Relaxed structures from a DFT study of acetic acid adsorbed on bare GaSb(110)

They can include metastable forms and reference structures, such as a clean host or a free molecule. Learned potentials proposed many of the starting structures, and made any amorphous part.

A slab (C2Ga30H4O2Sb30), relaxed in r2SCAN+rVV10 with the first 24 atoms held:
68
Lattice="12.9496 0 0 0 12.209 0 0 0 30" pbc="T T F"
Sb 2.157 4.775 5.002
Sb 6.475 4.777 5
Sb 10.793 4.775 5.002
Sb 2.159 10.876 5
Sb 6.475 10.875 5.001
Sb 10.791 10.876 5
Ga 0 3.484 5.759
Ga 4.317 3.487 5.758
Ga 8.633 3.487 5.758
Ga 0 9.585 5.756
Ga 4.316 9.586 5.758
Ga 8.633 9.586 5.758
Sb 0 1.48 7.437
Sb 4.318 1.482 7.436
Sb 8.632 1.482 7.436
Ga 2.156 6.043 7.356
Ga 6.475 6.041 7.355
Ga 10.794 6.043 7.356
Sb 0 7.59 7.443
Sb 4.316 7.584 7.438
Sb 8.634 7.584 7.438
Ga 2.16 12.147 7.351
Ga 6.475 12.145 7.352
Ga 10.789 12.147 7.351
Ga 0 3.041 9.574
Ga 4.317 3.031 9.59
Ga 8.636 3.033 9.591
Sb 2.161 4.577 9.588
Sb 6.475 4.575 9.589
Sb 10.79 4.581 9.588
Ga 0.002 9.142 9.593
Ga 4.316 9.137 9.589
Ga 8.631 9.146 9.582
Sb 2.161 10.683 9.585
Sb 6.472 10.685 9.589
Sb 10.791 10.685 9.59
Sb 0.005 1.524 11.716
Sb 4.314 1.483 11.747
Sb 0.005 7.559 11.727
Sb 4.304 7.578 11.737
Sb 8.636 7.58 11.721
Sb 8.64 1.49 11.753
Ga 2.161 6.009 11.843
Ga 6.471 6.048 11.817
Ga 10.787 6.027 11.836
Ga 2.137 12.167 11.801
Ga 6.479 12.158 11.817
Ga 10.817 12.18 11.802
Ga 4.321 3.488 13.43
Ga 8.649 3.499 13.434
Ga 0.018 9.553 13.402
Ga 4.317 9.583 13.41
Ga 8.592 9.559 13.416
Ga 12.94 3.307 13.65
Sb 10.786 10.823 14.116
Sb 2.158 4.754 14.189
Sb 6.479 4.78 14.17
Sb 10.802 4.785 14.175
Sb 2.154 10.875 14.152
Sb 6.465 10.884 14.178
O 12.623 1.849 15.09
H 11.86 12.189 16.102
C 0.124 1.418 16.155
H 2.182 1.727 16.345
O 12.543 0.356 16.713
C 1.274 2.005 16.887
H 1.207 3.092 16.878
H 1.333 1.618 17.9

A slab (C2Ga30H4O2Sb30), relaxed in r2SCAN+rVV10 with the first 24 atoms held:
68
Lattice="12.9496 0 0 0 12.209 0 0 0 30" pbc="T T F"
Sb 2.157 4.775 5.002
Sb 6.475 4.777 5
Sb 10.793 4.775 5.002
Sb 2.159 10.876 5
Sb 6.475 10.875 5.001
Sb 10.791 10.876 5
Ga 0 3.484 5.759
Ga 4.317 3.487 5.758
Ga 8.633 3.487 5.758
Ga 0 9.585 5.756
Ga 4.316 9.586 5.758
Ga 8.633 9.586 5.758
Sb 0 1.48 7.437
Sb 4.318 1.482 7.436
Sb 8.632 1.482 7.436
Ga 2.156 6.043 7.356
Ga 6.475 6.041 7.355
Ga 10.794 6.043 7.356
Sb 0 7.59 7.443
Sb 4.316 7.584 7.438
Sb 8.634 7.584 7.438
Ga 2.16 12.147 7.351
Ga 6.475 12.145 7.352
Ga 10.789 12.147 7.351
Ga 0.004 3.031 9.591
Ga 4.318 3.041 9.575
Ga 8.635 3.031 9.59
Sb 2.158 4.58 9.588
Sb 6.48 4.576 9.588
Sb 10.794 4.575 9.588
Ga 4.32 9.136 9.588
Ga 8.635 9.137 9.588
Ga 0 9.151 9.587
Sb 2.163 10.685 9.59
Sb 6.478 10.68 9.584
Sb 10.79 10.687 9.589
Sb 4.326 1.524 11.718
Sb 8.633 1.482 11.748
Sb 0.007 7.579 11.723
Sb 4.324 7.557 11.725
Sb 8.625 7.576 11.735
Sb 0.01 1.489 11.753
Ga 2.158 6.024 11.837
Ga 6.48 6.01 11.841
Ga 10.792 6.046 11.816
Ga 2.188 12.179 11.802
Ga 6.456 12.165 11.8
Ga 10.798 12.158 11.817
Ga 0.022 3.498 13.434
Ga 8.643 3.488 13.429
Ga 4.336 9.551 13.4
Ga 8.64 9.579 13.408
Ga 12.912 9.558 13.417
Ga 4.316 3.305 13.655
Sb 2.157 10.823 14.116
Sb 6.475 10.869 14.147
Sb 2.176 4.782 14.177
Sb 6.481 4.757 14.187
Sb 10.802 4.78 14.17
Sb 10.785 10.883 14.178
O 4.01 1.851 15.101
C 4.484 1.391 16.143
H 3.244 12.184 16.1
H 6.557 1.574 16.31
O 3.947 0.33 16.7
C 5.673 1.931 16.848
H 5.675 3.018 16.806
H 5.718 1.57 17.872

A slab (C2Ga30H4O2Sb30), relaxed in r2SCAN+rVV10 with the first 24 atoms held:
68
Lattice="12.9496 0 0 0 12.209 0 0 0 30" pbc="T T F"
Sb 2.157 4.775 5.002
Sb 6.475 4.777 5
Sb 10.793 4.775 5.002
Sb 2.159 10.876 5
Sb 6.475 10.875 5.001
Sb 10.791 10.876 5
Ga 0 3.484 5.759
Ga 4.317 3.487 5.758
Ga 8.633 3.487 5.758
Ga 0 9.585 5.756
Ga 4.316 9.586 5.758
Ga 8.633 9.586 5.758
Sb 0 1.48 7.437
Sb 4.318 1.482 7.436
Sb 8.632 1.482 7.436
Ga 2.156 6.043 7.356
Ga 6.475 6.041 7.355
Ga 10.794 6.043 7.356
Sb 0 7.59 7.443
Sb 4.316 7.584 7.438
Sb 8.634 7.584 7.438
Ga 2.16 12.147 7.351
Ga 6.475 12.145 7.352
Ga 10.789 12.147 7.351
Ga 0.001 3.033 9.591
Ga 4.317 3.046 9.566
Ga 8.633 3.031 9.59
Sb 2.155 4.582 9.588
Sb 6.479 4.578 9.589
Sb 10.791 4.577 9.59
Ga 4.318 9.137 9.588
Ga 8.631 9.135 9.591
Ga 12.945 9.151 9.587
Sb 2.159 10.684 9.591
Sb 6.476 10.681 9.587
Sb 10.785 10.687 9.59
Sb 4.322 1.525 11.699
Sb 8.628 1.482 11.747
Sb -0.001 7.584 11.726
Sb 4.323 7.559 11.727
Sb 8.619 7.58 11.744
Sb 0.005 1.487 11.752
Ga 2.152 6.034 11.832
Ga 6.478 6.007 11.849
Ga 10.785 6.048 11.82
Ga 2.187 12.181 11.803
Ga 6.451 12.166 11.804
Ga 10.793 12.157 11.818
Ga 0.006 3.495 13.432
Ga 8.627 3.481 13.436
Ga 4.342 9.554 13.401
Ga 8.627 9.589 13.416
Ga 12.911 9.564 13.421
Ga 4.299 3.307 13.627
Sb 2.161 10.823 14.118
Sb 6.463 4.745 14.195
Sb 2.161 4.783 14.168
Sb 10.788 4.777 14.173
Sb 6.465 10.886 14.163
Sb 10.781 10.885 14.18
O 3.998 1.815 15.033
H 3.109 0.047 16.117
C 4.063 1.664 16.256
O 3.531 0.607 16.82
H 5.784 2.676 16.916
H 4.306 3.614 17.018
C 4.725 2.619 17.179
H 4.611 2.317 18.216

A slab (C2Ga30H4O2Sb30), relaxed in r2SCAN+rVV10 with the first 24 atoms held:
68
Lattice="12.9496 0 0 0 12.209 0 0 0 30" pbc="T T F"
Sb 2.157 4.775 5.002
Sb 6.475 4.777 5
Sb 10.793 4.775 5.002
Sb 2.159 10.876 5
Sb 6.475 10.875 5.001
Sb 10.791 10.876 5
Ga 0 3.484 5.759
Ga 4.317 3.487 5.758
Ga 8.633 3.487 5.758
Ga 0 9.585 5.756
Ga 4.316 9.586 5.758
Ga 8.633 9.586 5.758
Sb 0 1.48 7.437
Sb 4.318 1.482 7.436
Sb 8.632 1.482 7.436
Ga 2.156 6.043 7.356
Ga 6.475 6.041 7.355
Ga 10.794 6.043 7.356
Sb 0 7.59 7.443
Sb 4.316 7.584 7.438
Sb 8.634 7.584 7.438
Ga 2.16 12.147 7.351
Ga 6.475 12.145 7.352
Ga 10.789 12.147 7.351
Ga 0 3.03 9.59
Ga 4.315 3.047 9.566
Ga 8.632 3.034 9.591
Sb 2.153 4.579 9.59
Sb 6.477 4.582 9.588
Sb 10.793 4.577 9.59
Ga 0.003 9.14 9.595
Ga 4.314 9.137 9.588
Ga 8.637 9.146 9.582
Sb 2.159 10.683 9.587
Sb 6.475 10.682 9.591
Sb 10.795 10.686 9.589
Sb 0.005 1.481 11.747
Sb 4.311 1.525 11.698
Sb 0.014 7.581 11.745
Sb 4.309 7.561 11.729
Sb 8.633 7.584 11.726
Sb 8.628 1.487 11.75
Ga 2.155 6.008 11.849
Ga 6.48 6.037 11.829
Ga 10.797 6.048 11.82
Ga 2.182 12.166 11.807
Ga 6.447 12.18 11.801
Ga 10.789 12.155 11.818
Ga 0.007 3.48 13.435
Ga 8.63 3.495 13.43
Ga 0.007 9.589 13.417
Ga 4.288 9.557 13.403
Ga 8.668 9.567 13.42
Ga 4.333 3.306 13.625
Sb 6.469 10.826 14.118
Sb 2.171 4.745 14.194
Sb 6.474 4.784 14.165
Sb 10.796 4.777 14.172
Sb 2.165 10.889 14.166
Sb 10.8 10.884 14.179
O 4.602 1.809 15.035
H 5.601 0.097 16.118
C 4.707 1.747 16.264
O 5.271 0.707 16.828
H 3.174 2.994 16.992
H 4.766 3.727 16.965
C 4.229 2.802 17.192
H 4.382 2.523 18.23

A slab (C2Ga30H4O2Sb30), relaxed in r2SCAN+rVV10 with the first 24 atoms held:
68
Lattice="12.9496 0 0 0 12.209 0 0 0 30" pbc="T T F"
Sb 2.157 4.775 5.002
Sb 6.475 4.777 5
Sb 10.793 4.775 5.002
Sb 2.159 10.876 5
Sb 6.475 10.875 5.001
Sb 10.791 10.876 5
Ga 0 3.484 5.759
Ga 4.317 3.487 5.758
Ga 8.633 3.487 5.758
Ga 0 9.585 5.756
Ga 4.316 9.586 5.758
Ga 8.633 9.586 5.758
Sb 0 1.48 7.437
Sb 4.318 1.482 7.436
Sb 8.632 1.482 7.436
Ga 2.156 6.043 7.356
Ga 6.475 6.041 7.355
Ga 10.794 6.043 7.356
Sb 0 7.59 7.443
Sb 4.316 7.584 7.438
Sb 8.634 7.584 7.438
Ga 2.16 12.147 7.351
Ga 6.475 12.145 7.352
Ga 10.789 12.147 7.351
Ga 0.001 3.037 9.588
Ga 4.318 3.043 9.578
Ga 8.633 3.038 9.587
Sb 2.158 4.581 9.588
Sb 6.476 4.584 9.593
Sb 10.791 4.582 9.591
Ga 0.001 9.14 9.595
Ga 4.315 9.13 9.593
Ga 8.636 9.135 9.589
Sb 2.16 10.68 9.585
Sb 6.475 10.672 9.575
Sb 10.791 10.683 9.588
Sb 0.005 1.482 11.739
Sb 4.315 1.493 11.71
Sb 8.63 1.484 11.737
Sb 0.01 7.58 11.743
Sb 4.32 7.578 11.749
Sb 8.623 7.587 11.745
Ga 2.166 6.025 11.835
Ga 6.474 6.023 11.849
Ga 10.79 6.053 11.823
Ga 2.17 12.15 11.809
Ga 6.465 12.153 11.784
Ga 10.791 12.156 11.814
Ga 8.629 3.482 13.426
Ga 12.946 3.485 13.419
Ga 4.308 9.59 13.42
Ga 8.654 9.601 13.412
Ga 12.947 9.588 13.412
Ga 4.322 3.332 13.584
Sb 6.477 10.882 14.139
Sb 2.164 4.754 14.177
Sb 6.469 4.754 14.191
Sb 10.789 4.774 14.171
Sb 2.152 10.884 14.168
Sb 10.801 10.894 14.176
H 5.292 1.083 15.093
O 4.563 1.706 15.3
H 2.022 1.938 16.107
C 3.987 1.261 16.482
C 2.798 2.069 16.865
H 3.046 3.131 16.895
O 4.451 0.326 17.063
H 2.431 1.732 17.83
